Relaxed structures from a DFT study of the reaction B-O-H* + ZnEt2 → B-O-ZnEt* + C2H6 (next cycle's ligand exchange; following O-H* + BCl3 → O-BCl2* + HCl and then O-BCl2* + H2O → O-BCl(OH)* + HCl and then O-BCl(OH)* + H2O → O-B(OH)2* + HCl; the grafted B is bonded to one O of the surface) on α-cristobalite SiO2(101) with 4.9 single silanols per nm²

They can include metastable forms, forms that only their symmetry keeps from distorting, and reference structures, such as a clean host or a free molecule. Many lattices were held, and may come from another functional. Learned potentials proposed many of the starting structures, and made any amorphous part.

A slab (1 B, 4 C, 27 H, 66 O, 32 Si and 1 Zn atoms), relaxed in r2SCAN+rVV10 with the first 40 atoms held:
131
Lattice="12.8567 0 0 -2.0524 12.6918 0 0 0 27.5" pbc="T T F"
H 7.08 2.814 6
H 3.353 5.987 6
H -0.375 9.16 6
H 8.755 12.333 6
H 1.73 0.184 6.474
H 10.859 3.357 6.474
H 7.132 6.53 6.474
H 3.405 9.703 6.474
O 5.86 1.102 7.332
O 2.133 4.275 7.332
O 11.262 7.448 7.332
O 7.535 10.621 7.332
Si 6.589 2.542 7.355
Si 2.862 5.715 7.355
Si -0.866 8.888 7.355
Si 8.264 12.061 7.355
Si 2.254 0.294 7.843
O 9.266 0.518 7.774
Si 11.383 3.467 7.843
O 5.539 3.691 7.774
Si 7.656 6.64 7.843
O 1.812 6.864 7.774
Si 3.929 9.813 7.843
O 10.942 10.037 7.774
O 0 2.816 7.898
O 9.129 5.989 7.898
O 5.402 9.162 7.898
O 1.675 12.335 7.898
Si 5.232 0.017 8.345
O 2.383 1.84 8.29
Si 1.505 3.19 8.345
O 11.512 5.013 8.29
Si 10.634 6.363 8.345
O 7.785 8.186 8.29
Si 6.907 9.536 8.345
O 4.058 11.358 8.29
O 7.806 2.577 8.414
O 4.078 5.75 8.414
O 0.351 8.923 8.414
O 9.48 12.096 8.414
Si 9.112 1.724 8.846
Si 1.646 8.065 8.85
Si 10.772 11.236 8.847
O 10.411 2.68 8.864
Si 5.377 4.892 8.857
O 6.681 5.847 8.866
O 2.954 9.016 8.871
O -0.771 12.182 8.87
O 1.554 3.826 9.824
O 10.695 7.018 9.814
O 6.902 10.151 9.844
O 5.27 0.611 9.853
O 8.956 1.151 10.344
O 1.41 7.495 10.345
O 10.492 10.654 10.326
O 5.183 4.325 10.358
O 9.282 5.267 11.147
O 0.234 2.033 11.21
Si 10.041 6.693 11.246
O 1.848 11.549 11.241
Si 4.657 0.295 11.314
Si 0.942 3.489 11.275
O 5.558 8.428 11.302
Si 6.32 9.86 11.323
O 8.997 7.859 11.62
O 3.614 1.459 11.716
O -0.135 4.632 11.653
Si 11.067 10.769 11.831
O 5.297 11.03 11.765
Si 9.489 1.352 11.859
Si 5.704 4.47 11.888
Si 1.932 7.595 11.869
O -0.317 10.1 11.85
O 7.202 3.893 12.039
O 3.418 6.993 11.987
O 10.959 0.727 12.078
O 9.599 2.909 12.273
Si 8.74 4.274 12.317
Si 1.171 10.511 12.28
O -1.614 12.309 12.283
Si 12.516 1.031 12.358
O 2.121 3.528 12.377
O 5.784 6.018 12.352
O 11.207 6.683 12.367
Si 4.931 7.388 12.379
O 2.036 9.142 12.371
O 7.519 9.874 12.405
O 5.808 0.278 12.454
O 8.445 0.57 12.795
Si 3.411 2.646 12.808
O 4.712 3.608 12.829
Si -0.361 5.791 12.76
O 0.933 6.764 12.83
Si 8.81 8.978 12.779
O 10.099 9.959 12.837
Si 5.157 12.239 12.84
O 8.942 5.044 13.745
O 1.144 11.217 13.74
O -0.12 1.733 13.813
O 4.902 8.069 13.857
H 6.738 2.269 14.117
H 9.825 4.961 14.136
H 0.784 1.697 14.163
O -0.734 5.116 14.194
H 8.69 7.305 14.242
O 8.514 8.255 14.2
O 3.017 2.052 14.261
H 5.745 8.233 14.296
H -0.383 4.234 14.365
O 5.138 11.745 14.386
H 2.907 9.512 14.451
H 3.487 1.307 14.675
H 4.489 11.071 14.668
B 2.019 11.267 14.777
H 8.184 2.61 15.033
O 2.942 10.279 15.04
C 7.104 2.44 15.135
H 6.603 4.575 15.116
O 1.998 12.382 15.563
C 6.425 3.68 15.726
H 5.34 3.552 15.797
Zn 6.838 0.831 16.175
H 2.659 12.347 16.278
H 6.789 3.904 16.734
H 4.024 11.258 17.237
C 4.424 12.219 17.588
H 5.434 11.963 17.941
H 4.618 0.299 18.48
C 5.647 0.054 18.768
H 6.075 0.972 19.18
H 3.53 12.022 19.588

A slab (1 B, 4 C, 27 H, 66 O, 32 Si and 1 Zn atoms), relaxed in r2SCAN+rVV10 with the first 40 atoms held:
131
Lattice="12.8567 0 0 -2.0524 12.6918 0 0 0 27.5" pbc="T T F"
H 7.08 2.814 6
H 3.353 5.987 6
H -0.375 9.16 6
H 8.755 12.333 6
H 1.73 0.184 6.474
H 10.859 3.357 6.474
H 7.132 6.53 6.474
H 3.405 9.703 6.474
O 5.86 1.102 7.332
O 2.133 4.275 7.332
O 11.262 7.448 7.332
O 7.535 10.621 7.332
Si 6.589 2.542 7.355
Si 2.862 5.715 7.355
Si -0.866 8.888 7.355
Si 8.264 12.061 7.355
Si 2.254 0.294 7.843
O 9.266 0.518 7.774
Si 11.383 3.467 7.843
O 5.539 3.691 7.774
Si 7.656 6.64 7.843
O 1.812 6.864 7.774
Si 3.929 9.813 7.843
O 10.942 10.037 7.774
O 0 2.816 7.898
O 9.129 5.989 7.898
O 5.402 9.162 7.898
O 1.675 12.335 7.898
Si 5.232 0.017 8.345
O 2.383 1.84 8.29
Si 1.505 3.19 8.345
O 11.512 5.013 8.29
Si 10.634 6.363 8.345
O 7.785 8.186 8.29
Si 6.907 9.536 8.345
O 4.058 11.358 8.29
O 7.806 2.577 8.414
O 4.078 5.75 8.414
O 0.351 8.923 8.414
O 9.48 12.096 8.414
Si 9.112 1.724 8.844
Si 10.773 11.237 8.849
O 10.41 2.681 8.865
Si 5.377 4.891 8.859
O 6.68 5.848 8.866
Si 1.647 8.065 8.853
O 2.954 9.017 8.87
O -0.771 12.182 8.87
O 5.256 0.612 9.849
O 1.555 3.846 9.814
O 10.69 7.013 9.817
O 6.9 10.154 9.843
O 8.963 1.15 10.344
O 10.494 10.661 10.33
O 5.196 4.314 10.36
O 1.42 7.498 10.35
O 0.247 2.056 11.201
O 9.24 5.302 11.168
Si 4.655 0.333 11.32
Si 0.94 3.519 11.263
Si 10.03 6.713 11.25
O 5.547 8.449 11.313
Si 6.319 9.873 11.323
O 1.868 11.577 11.322
O -0.15 4.655 11.632
O 9.003 7.898 11.615
O 3.613 1.501 11.702
Si 11.074 10.789 11.833
O 5.305 11.056 11.762
Si 9.513 1.374 11.851
Si 5.7 4.47 11.896
Si 1.93 7.612 11.88
O -0.313 10.119 11.856
O 3.416 7.008 12.016
O 10.98 0.754 12.075
O 7.192 3.88 12.087
O 9.61 2.935 12.248
Si 8.731 4.286 12.33
O 5.789 6.026 12.329
Si 1.163 10.527 12.338
O -1.6 12.332 12.273
O 5.855 0.372 12.415
Si 12.538 1.057 12.354
O 2.118 3.579 12.363
O 11.191 6.691 12.376
Si 4.936 7.395 12.389
O 2.03 9.155 12.381
O 7.515 9.899 12.407
O 8.475 0.599 12.804
Si 3.387 2.674 12.808
O 4.699 3.63 12.849
Si -0.37 5.802 12.754
O 0.922 6.776 12.829
Si 8.812 9.009 12.779
O 10.097 9.992 12.843
Si 5.174 12.284 12.806
O -0.091 1.762 13.805
O 8.938 5.016 13.777
O 1.101 11.18 13.814
O 4.949 8.055 13.876
H 0.821 1.742 14.142
H 9.831 4.946 14.148
O 2.978 2.052 14.239
O -0.738 5.108 14.181
O 8.508 8.283 14.198
H -0.385 4.224 14.34
H 8.716 7.341 14.256
H 5.806 8.185 14.299
O 5.074 11.831 14.37
H 3.437 1.244 14.598
H 2.831 9.585 14.608
H 4.456 11.1 14.617
H 7.662 2.48 14.695
B 2.113 11.453 14.714
O 2.994 10.424 15.058
O 2.297 12.678 15.208
Zn 5.983 0.85 15.436
H 5.695 3.959 15.359
C 7.153 2.36 15.659
C 6.476 3.67 16.067
H 7.198 4.493 16.108
H 7.932 2.081 16.378
H 6.006 3.597 17.052
H 5.516 12.17 17.215
H 3.818 11.657 17.332
C 4.708 11.922 17.913
H 6.177 1.283 18.352
H 5.013 11.015 18.441
C 6.481 0.373 18.879
H 7.367 0.622 19.468
H 5.68 0.115 19.576

A slab (1 B, 4 C, 27 H, 66 O, 32 Si and 1 Zn atoms), relaxed in r2SCAN+rVV10 with the first 40 atoms held:
131
Lattice="12.8567 0 0 -2.0524 12.6918 0 0 0 27.5" pbc="T T F"
H 7.08 2.814 6
H 3.353 5.987 6
H -0.375 9.16 6
H 8.755 12.333 6
H 1.73 0.184 6.474
H 10.859 3.357 6.474
H 7.132 6.53 6.474
H 3.405 9.703 6.474
O 5.86 1.102 7.332
O 2.133 4.275 7.332
O 11.262 7.448 7.332
O 7.535 10.621 7.332
Si 6.589 2.542 7.355
Si 2.862 5.715 7.355
Si -0.866 8.888 7.355
Si 8.264 12.061 7.355
Si 2.254 0.294 7.843
O 9.266 0.518 7.774
Si 11.383 3.467 7.843
O 5.539 3.691 7.774
Si 7.656 6.64 7.843
O 1.812 6.864 7.774
Si 3.929 9.813 7.843
O 10.942 10.037 7.774
O 0 2.816 7.898
O 9.129 5.989 7.898
O 5.402 9.162 7.898
O 1.675 12.335 7.898
Si 5.232 0.017 8.345
O 2.383 1.84 8.29
Si 1.505 3.19 8.345
O 11.512 5.013 8.29
Si 10.634 6.363 8.345
O 7.785 8.186 8.29
Si 6.907 9.536 8.345
O 4.058 11.358 8.29
O 7.806 2.577 8.414
O 4.078 5.75 8.414
O 0.351 8.923 8.414
O 9.48 12.096 8.414
Si 9.111 1.724 8.845
Si 10.773 11.237 8.849
O 10.411 2.68 8.864
Si 5.378 4.892 8.859
O 6.68 5.848 8.865
Si 1.647 8.065 8.851
O 2.954 9.017 8.87
O -0.771 12.182 8.869
O 1.547 3.839 9.816
O 10.683 7.012 9.817
O 6.921 10.153 9.838
O 5.26 0.602 9.859
O 8.951 1.156 10.345
O 1.412 7.499 10.347
O 10.498 10.66 10.331
O 5.195 4.324 10.362
O 0.212 2.056 11.199
O 9.231 5.305 11.177
Si 4.64 0.318 11.324
Si 0.918 3.514 11.261
Si 10.018 6.719 11.251
O 5.511 8.476 11.293
Si 6.308 9.889 11.305
O 1.803 11.585 11.275
O -0.16 4.662 11.624
O 8.987 7.899 11.613
O 3.627 1.512 11.713
O 5.314 11.103 11.686
Si 11.049 10.789 11.844
Si 9.478 1.385 11.857
Si 5.69 4.498 11.899
Si 1.919 7.612 11.877
O -0.339 10.116 11.895
O 3.404 7.009 12.016
O 10.943 0.756 12.088
O 7.177 3.9 12.101
O 9.591 2.943 12.26
Si 8.717 4.297 12.344
O 5.787 6.059 12.319
Si 1.153 10.527 12.311
O -1.633 12.334 12.282
Si 12.504 1.06 12.358
O 2.095 3.567 12.362
O 11.182 6.699 12.375
Si 4.92 7.421 12.377
O 2.024 9.162 12.368
O 7.485 9.888 12.408
O 5.786 0.274 12.471
O 8.411 0.638 12.805
Si 3.387 2.695 12.805
O 4.673 3.677 12.846
Si -0.382 5.805 12.751
O 0.908 6.783 12.828
Si 8.784 9.004 12.784
O 10.07 9.986 12.841
Si 5.154 12.253 12.818
O -0.114 1.78 13.799
O 8.928 5.024 13.792
O 1.141 11.206 13.784
O 4.917 8.095 13.86
H 0.794 1.75 14.144
O 2.963 2.094 14.245
H 9.825 4.965 14.155
O -0.749 5.106 14.175
O 8.48 8.269 14.196
H 8.352 11.858 14.159
H -0.407 4.216 14.328
H 8.681 7.325 14.251
H 5.771 8.291 14.265
O 5.217 11.694 14.33
H 2.939 9.589 14.602
H 3.451 1.359 14.664
H 6.086 1.672 14.706
H 4.518 11.107 14.673
B 2.052 11.363 14.776
O 2.979 10.406 15.12
H 6.891 3.147 15.153
C 8.44 11.783 15.246
O 2.045 12.556 15.442
C 6.712 2.118 15.489
H 9.464 11.45 15.463
Zn 8.405 1.16 15.579
H 10.9 1.175 15.646
H 7.765 10.98 15.557
C 10.158 0.418 15.931
H 2.743 12.678 16.095
H 4.946 2.581 16.732
C 5.953 2.153 16.822
H 10.26 0.311 17.019
H 5.846 1.16 17.283
H 6.486 2.748 17.569

A slab (1 B, 4 C, 27 H, 66 O, 32 Si and 1 Zn atoms), relaxed in r2SCAN+rVV10 with the first 40 atoms held:
131
Lattice="12.8567 0 0 -2.0524 12.6918 0 0 0 27.5" pbc="T T F"
H 7.08 2.814 6
H 3.353 5.987 6
H -0.375 9.16 6
H 8.755 12.333 6
H 1.73 0.184 6.474
H 10.859 3.357 6.474
H 7.132 6.53 6.474
H 3.405 9.703 6.474
O 5.86 1.102 7.332
O 2.133 4.275 7.332
O 11.262 7.448 7.332
O 7.535 10.621 7.332
Si 6.589 2.542 7.355
Si 2.862 5.715 7.355
Si -0.866 8.888 7.355
Si 8.264 12.061 7.355
Si 2.254 0.294 7.843
O 9.266 0.518 7.774
Si 11.383 3.467 7.843
O 5.539 3.691 7.774
Si 7.656 6.64 7.843
O 1.812 6.864 7.774
Si 3.929 9.813 7.843
O 10.942 10.037 7.774
O 0 2.816 7.898
O 9.129 5.989 7.898
O 5.402 9.162 7.898
O 1.675 12.335 7.898
Si 5.232 0.017 8.345
O 2.383 1.84 8.29
Si 1.505 3.19 8.345
O 11.512 5.013 8.29
Si 10.634 6.363 8.345
O 7.785 8.186 8.29
Si 6.907 9.536 8.345
O 4.058 11.358 8.29
O 7.806 2.577 8.414
O 4.078 5.75 8.414
O 0.351 8.923 8.414
O 9.48 12.096 8.414
Si 9.111 1.722 8.847
Si 1.648 8.067 8.85
Si 10.772 11.235 8.847
O 10.409 2.68 8.863
Si 5.379 4.893 8.855
O 6.681 5.848 8.866
O 2.955 9.018 8.869
O -0.773 12.184 8.869
O 1.526 3.819 9.832
O 10.683 7.026 9.809
O 6.925 10.156 9.835
O 5.263 0.61 9.856
O 8.947 1.141 10.339
O 1.429 7.502 10.35
O 10.501 10.636 10.32
O 5.194 4.323 10.358
O 9.258 5.297 11.163
Si 10.02 6.723 11.24
O 1.791 11.592 11.248
Si 4.646 0.313 11.319
O 0.188 2.078 11.267
Si 0.917 3.522 11.296
O 5.532 8.468 11.285
Si 6.31 9.893 11.303
O 8.977 7.894 11.604
O 3.629 1.505 11.718
O -0.127 4.693 11.682
O 5.304 11.092 11.685
Si 11.055 10.775 11.83
Si 9.47 1.353 11.858
Si 5.718 4.5 11.882
Si 1.946 7.635 11.874
O -0.332 10.099 11.893
O 3.424 7.02 12.025
O 10.93 0.705 12.079
O 7.202 3.9 12.07
O 9.607 2.918 12.236
O -1.62 12.323 12.244
Si 8.748 4.278 12.322
O 5.805 6.054 12.317
Si 1.157 10.536 12.294
Si 12.481 1.028 12.378
O 2.114 3.554 12.384
O 11.186 6.725 12.356
Si 4.946 7.421 12.378
O 2.054 9.187 12.352
O 7.488 9.897 12.406
O 5.781 0.262 12.47
O 8.398 0.622 12.802
Si 3.417 2.693 12.8
O 4.709 3.672 12.842
Si -0.37 5.867 12.774
O 0.928 6.834 12.839
Si 8.783 9.003 12.771
O 10.071 9.984 12.836
Si 5.15 12.237 12.831
O 8.953 5.005 13.771
O 1.152 11.227 13.764
O -0.185 1.651 13.863
O 4.97 8.092 13.86
H 0.718 1.686 14.208
H 9.836 4.915 14.161
O -0.781 5.268 14.224
H 5.831 8.298 14.245
O 8.475 8.272 14.186
O 3.089 2.119 14.284
H 8.71 7.338 14.256
O 5.18 11.65 14.328
H 2.755 5.377 14.382
H 6.168 1.853 14.5
H 3.558 1.336 14.641
H 2.846 9.507 14.587
H 4.531 10.987 14.613
B 2.081 11.331 14.75
H -0.117 4.829 14.768
H 7.283 3.129 14.944
O 2.933 10.317 15.109
C 6.69 2.304 15.35
O 2.17 12.535 15.395
C 3.001 5.376 15.451
H 7.397 1.555 15.726
H 3.408 6.373 15.66
Zn 4.36 4.04 15.814
H 2.916 12.607 16
H 1.278 4.17 16.068
H 0.977 5.927 16.127
C 1.735 5.147 16.285
C 5.719 2.801 16.427
H 5.198 1.957 16.904
H 6.282 3.277 17.24
H 1.943 5.14 17.359

A slab (1 B, 4 C, 27 H, 66 O, 32 Si and 1 Zn atoms), relaxed in r2SCAN+rVV10 with the first 40 atoms held:
131
Lattice="12.8567 0 0 -2.0524 12.6918 0 0 0 27.5" pbc="T T F"
H 7.08 2.814 6
H 3.353 5.987 6
H -0.375 9.16 6
H 8.755 12.333 6
H 1.73 0.184 6.474
H 10.859 3.357 6.474
H 7.132 6.53 6.474
H 3.405 9.703 6.474
O 5.86 1.102 7.332
O 2.133 4.275 7.332
O 11.262 7.448 7.332
O 7.535 10.621 7.332
Si 6.589 2.542 7.355
Si 2.862 5.715 7.355
Si -0.866 8.888 7.355
Si 8.264 12.061 7.355
Si 2.254 0.294 7.843
O 9.266 0.518 7.774
Si 11.383 3.467 7.843
O 5.539 3.691 7.774
Si 7.656 6.64 7.843
O 1.812 6.864 7.774
Si 3.929 9.813 7.843
O 10.942 10.037 7.774
O 0 2.816 7.898
O 9.129 5.989 7.898
O 5.402 9.162 7.898
O 1.675 12.335 7.898
Si 5.232 0.017 8.345
O 2.383 1.84 8.29
Si 1.505 3.19 8.345
O 11.512 5.013 8.29
Si 10.634 6.363 8.345
O 7.785 8.186 8.29
Si 6.907 9.536 8.345
O 4.058 11.358 8.29
O 7.806 2.577 8.414
O 4.078 5.75 8.414
O 0.351 8.923 8.414
O 9.48 12.096 8.414
Si 9.111 1.722 8.847
Si 1.648 8.066 8.85
Si 10.772 11.235 8.847
O 10.409 2.68 8.863
Si 5.38 4.894 8.854
O 6.68 5.85 8.866
O 2.954 9.018 8.87
O -0.773 12.183 8.869
O 1.524 3.823 9.83
O 10.687 7.03 9.807
O 6.915 10.158 9.837
O 5.27 0.607 9.855
O 8.953 1.143 10.34
O 1.426 7.497 10.347
O 10.497 10.638 10.32
O 5.204 4.323 10.358
O 9.256 5.306 11.155
Si 10.025 6.728 11.239
Si 4.651 0.314 11.318
O 0.195 2.076 11.266
Si 0.917 3.524 11.294
O 5.537 8.476 11.302
Si 6.313 9.902 11.311
O 1.807 11.587 11.258
O 8.983 7.9 11.604
O 3.62 1.502 11.696
O -0.131 4.688 11.687
O 5.311 11.103 11.706
Si 11.06 10.775 11.827
Si 9.478 1.364 11.857
Si 5.724 4.497 11.883
Si 1.949 7.627 11.87
O -0.326 10.098 11.875
O 3.428 7.014 12.013
O 10.935 0.711 12.084
O 7.21 3.904 12.087
O 9.62 2.931 12.227
O -1.615 12.322 12.242
Si 8.758 4.288 12.32
O 5.803 6.051 12.323
O 2.058 9.179 12.348
Si 1.16 10.527 12.292
Si 12.488 1.028 12.378
O 2.12 3.563 12.376
O 11.191 6.726 12.355
Si 4.945 7.42 12.383
O 7.5 9.908 12.406
O 5.783 0.286 12.473
O 8.399 0.647 12.805
Si 3.414 2.685 12.783
O 4.716 3.654 12.831
Si -0.367 5.865 12.776
O 0.937 6.824 12.84
Si 8.789 9.008 12.772
O 10.082 9.983 12.839
Si 5.152 12.261 12.84
O 8.978 5.023 13.762
O 1.138 11.202 13.769
O -0.171 1.653 13.862
O 4.951 8.082 13.869
H 0.733 1.681 14.205
H 9.86 4.927 14.153
O -0.775 5.273 14.231
O 8.476 8.277 14.186
O 3.079 2.099 14.259
H 8.722 7.346 14.261
H 5.807 8.282 14.267
O 5.178 11.701 14.347
H 3.094 5.49 14.466
H 3.532 1.301 14.609
H 2.879 9.527 14.591
H 4.528 11.042 14.642
B 2.071 11.335 14.747
H -0.114 4.81 14.758
H 6.043 1.888 15.086
O 2.948 10.343 15.107
O 2.13 12.546 15.38
C 3.24 5.242 15.526
H 7.731 3.716 15.592
Zn 4.587 3.848 15.666
H 1.479 3.955 15.658
C 5.958 2.507 15.991
H 3.608 6.162 15.995
H 2.896 12.677 15.952
H 1.162 5.654 16.109
C 1.9 4.842 16.153
C 7.34 3.053 16.368
H 8.076 2.253 16.511
H 5.599 1.843 16.793
H 1.997 4.574 17.21
H 7.305 3.633 17.296

A slab (1 B, 4 C, 27 H, 66 O, 32 Si and 1 Zn atoms), relaxed in r2SCAN+rVV10 with the first 40 atoms held:
131
Lattice="12.8567 0 0 -2.0524 12.6918 0 0 0 27.5" pbc="T T F"
H 7.08 2.814 6
H 3.353 5.987 6
H -0.375 9.16 6
H 8.755 12.333 6
H 1.73 0.184 6.474
H 10.859 3.357 6.474
H 7.132 6.53 6.474
H 3.405 9.703 6.474
O 5.86 1.102 7.332
O 2.133 4.275 7.332
O 11.262 7.448 7.332
O 7.535 10.621 7.332
Si 6.589 2.542 7.355
Si 2.862 5.715 7.355
Si -0.866 8.888 7.355
Si 8.264 12.061 7.355
Si 2.254 0.294 7.843
O 9.266 0.518 7.774
Si 11.383 3.467 7.843
O 5.539 3.691 7.774
Si 7.656 6.64 7.843
O 1.812 6.864 7.774
Si 3.929 9.813 7.843
O 10.942 10.037 7.774
O 0 2.816 7.898
O 9.129 5.989 7.898
O 5.402 9.162 7.898
O 1.675 12.335 7.898
Si 5.232 0.017 8.345
O 2.383 1.84 8.29
Si 1.505 3.19 8.345
O 11.512 5.013 8.29
Si 10.634 6.363 8.345
O 7.785 8.186 8.29
Si 6.907 9.536 8.345
O 4.058 11.358 8.29
O 7.806 2.577 8.414
O 4.078 5.75 8.414
O 0.351 8.923 8.414
O 9.48 12.096 8.414
Si 9.111 1.72 8.846
Si 1.649 8.068 8.847
Si 10.775 11.24 8.843
O 10.408 2.682 8.863
Si 5.377 4.89 8.858
O 6.679 5.847 8.866
O 2.955 9.019 8.87
O -0.771 12.186 8.868
O 1.55 3.843 9.817
O 10.657 6.998 9.83
O 6.914 10.148 9.842
O 5.272 0.615 9.851
O 8.963 1.113 10.329
O 1.428 7.509 10.349
O 10.522 10.658 10.324
O 5.176 4.311 10.353
O 0.169 2.091 11.189
O 9.191 5.338 11.236
Si 4.655 0.328 11.315
Si 0.92 3.521 11.26
Si 10.002 6.734 11.28
O 5.518 8.46 11.295
Si 6.296 9.885 11.311
O 1.823 11.591 11.255
O -0.133 4.688 11.639
O 3.62 1.507 11.693
O 9.028 7.953 11.669
O 5.291 11.087 11.7
Si 9.479 1.352 11.845
Si 11.086 10.831 11.826
Si 5.691 4.468 11.885
Si 1.947 7.639 11.87
O -0.314 10.131 11.912
O 3.415 7.009 12.033
O 10.947 0.723 12.097
O 7.167 3.843 12.06
O 9.605 2.925 12.178
O -1.576 12.38 12.23
Si 12.5 1.071 12.344
Si 8.7 4.253 12.345
O 5.795 6.028 12.303
Si 1.183 10.548 12.306
O 2.089 3.542 12.37
O 11.18 6.683 12.391
Si 4.945 7.397 12.381
O 2.057 9.184 12.367
O 7.468 9.89 12.42
O 5.794 0.301 12.464
O 8.414 0.619 12.797
Si 3.389 2.675 12.8
O 4.675 3.655 12.845
Si -0.358 5.833 12.751
O 0.909 6.843 12.826
Si 8.809 9.087 12.81
O 10.081 10.088 12.84
Si 5.148 12.251 12.829
O -0.112 1.765 13.798
O 8.845 4.86 13.841
O 1.192 11.241 13.774
O 4.971 8.056 13.868
H 0.799 1.727 14.131
O 2.981 2.054 14.238
H 9.735 4.933 14.205
O -0.624 5.179 14.223
H 2.582 5.375 14.332
H 5.826 8.169 14.299
O 8.54 8.462 14.277
O 5.157 11.693 14.339
H -0.263 4.295 14.375
H 11.418 8.238 14.359
H 2.847 9.491 14.648
H 4.536 11.005 14.622
H 3.488 1.333 14.653
H 9.311 8.149 14.769
B 2.074 11.318 14.803
O 2.918 10.3 15.173
C 2.636 5.357 15.424
C -1.218 8.226 15.434
H -0.707 10.346 15.527
O 2.119 12.499 15.492
H 3.646 5.022 15.687
Zn 0.536 7.41 15.654
H 3.062 7.452 15.704
H 1.947 4.577 15.767
H 10.928 7.524 15.9
H 10.464 10.032 15.893
C 2.308 6.724 16.031
C -1.378 9.634 16.018
H 2.803 12.52 16.169
H 2.41 6.685 17.124
H -1.15 9.66 17.087

A slab (1 B, 2 C, 21 H, 66 O, 32 Si and 1 Zn atoms), relaxed in r2SCAN+rVV10 with the first 40 atoms held:
123
Lattice="12.8567 0 0 -2.0524 12.6918 0 0 0 27.5" pbc="T T F"
H 7.08 2.814 6
H 3.353 5.987 6
H -0.375 9.16 6
H 8.755 12.333 6
H 1.73 0.184 6.474
H 10.859 3.357 6.474
H 7.132 6.53 6.474
H 3.405 9.703 6.474
O 5.86 1.102 7.332
O 2.133 4.275 7.332
O 11.262 7.448 7.332
O 7.535 10.621 7.332
Si 6.589 2.542 7.355
Si 2.862 5.715 7.355
Si -0.866 8.888 7.355
Si 8.264 12.061 7.355
Si 2.254 0.294 7.843
O 9.266 0.518 7.774
Si 11.383 3.467 7.843
O 5.539 3.691 7.774
Si 7.656 6.64 7.843
O 1.812 6.864 7.774
Si 3.929 9.813 7.843
O 10.942 10.037 7.774
O 0 2.816 7.898
O 9.129 5.989 7.898
O 5.402 9.162 7.898
O 1.675 12.335 7.898
Si 5.232 0.017 8.345
O 2.383 1.84 8.29
Si 1.505 3.19 8.345
O 11.512 5.013 8.29
Si 10.634 6.363 8.345
O 7.785 8.186 8.29
Si 6.907 9.536 8.345
O 4.058 11.358 8.29
O 7.806 2.577 8.414
O 4.078 5.75 8.414
O 0.351 8.923 8.414
O 9.48 12.096 8.414
Si 9.112 1.724 8.844
Si 10.773 11.237 8.85
O 10.41 2.681 8.864
Si 5.378 4.891 8.859
O 6.679 5.849 8.865
Si 1.648 8.065 8.853
O 2.955 9.018 8.87
O -0.771 12.182 8.869
O 5.254 0.612 9.849
O 1.556 3.848 9.812
O 10.689 7.012 9.817
O 6.899 10.157 9.842
O 8.961 1.149 10.343
O 10.498 10.662 10.332
O 5.199 4.311 10.359
O 1.425 7.501 10.352
O 0.24 2.064 11.196
O 9.223 5.318 11.177
Si 4.652 0.34 11.321
Si 0.934 3.526 11.26
Si 10.025 6.722 11.252
O 5.536 8.462 11.31
Si 6.314 9.882 11.321
O 1.861 11.587 11.331
O -0.152 4.665 11.621
O 9.007 7.916 11.612
O 3.612 1.514 11.695
Si 9.509 1.384 11.848
Si 11.071 10.798 11.838
O 5.304 11.072 11.755
Si 5.698 4.476 11.895
Si 1.929 7.619 11.884
O -0.317 10.128 11.872
O 3.415 7.017 12.028
O 10.975 0.76 12.076
O 7.187 3.883 12.1
O 9.61 2.946 12.237
Si 8.726 4.293 12.336
O 5.79 6.035 12.317
Si 1.161 10.535 12.348
O -1.603 12.343 12.271
O 5.852 0.381 12.417
Si 12.533 1.066 12.352
O 2.11 3.586 12.363
O 11.186 6.695 12.377
Si 4.937 7.404 12.39
O 2.028 9.163 12.38
O 7.509 9.908 12.406
O 8.469 0.616 12.804
Si 3.381 2.683 12.805
O 4.69 3.643 12.847
Si -0.373 5.805 12.752
O 0.916 6.782 12.828
Si 8.806 9.021 12.78
O 10.089 10.007 12.849
Si 5.174 12.294 12.803
O -0.092 1.778 13.799
O 8.94 5.01 13.787
O 1.109 11.184 13.826
O 4.967 8.061 13.877
H 0.818 1.752 14.14
O 2.974 2.056 14.234
H 9.835 4.941 14.152
O -0.741 5.101 14.173
O 8.488 8.292 14.194
H -0.395 4.212 14.324
H 8.729 7.36 14.272
H 5.828 8.19 14.292
O 5.08 11.837 14.366
H 3.441 1.254 14.593
H 2.841 9.591 14.626
H 4.462 11.104 14.613
B 2.127 11.461 14.718
H 7.909 2.338 14.984
O 3.009 10.435 15.066
O 4.371 -0.001 15.199
H 5.947 3.959 15.175
Zn 6.002 0.852 15.445
C 7.209 2.296 15.826
C 6.539 3.655 16.042
H 7.284 4.44 16.217
H 7.806 2.014 16.7
H 5.865 3.644 16.903
